First-principles data

According to r²SCAN, antifluorite Na2Se (Fm-3m) (+1% biaxial strain in the (111) plane, other dimensions held) has a strain energy per atom of 0.427 meV atom⁻¹ and a mean biaxial stress (tension positive) of 0.530 GPa.

At the GGA-PBE level, BeTe (F-43m) shows a conduction-band effective mass of 0.36 m_e.

At the GGA-PBEsol level, CaAlSiH (P3m1) (on the lattice of SrAlSiH) (remark: doubtful: the gap is so narrow that the bands may be inverted) shows a harmonic average of the effective mass of holes over crystal directions of 0.358 m_e.

At the PBE+D4 level, GaBAs₂ (R3m) (-0.75% biaxial strain in the (0001) plane) shows a strain energy per atom of 1.453 meV atom⁻¹ and a mean biaxial stress (tension positive) of -1.602 GPa.